DFT results

| formula | space group | case | theory | E − E(P3m1 order, 25% unlike pairs) [meV/atom] |
|---|---|---|---|---|
| MgCuO2 | P-6m2 | P3m1-ordered, unlike-pair fraction 50% | MACE-MPA-0 (machine-learned potential) | -48.95 |